Calculated properties

Q: What does optPBE-vdW give for Cu2AuIn (P4/mmm)?
A: The bulk modulus K is 105 GPa.